Simulation summary

Task: estimate the LAK result for Li$_{2}$Cd$_{3}$SiAs$_{4}$ in I$\bar{4}$2m.
Answer: calculated electronic band gap from the Lebeda–Aschebrock–Kümmel (LAK) meta-GGA 1.15 eV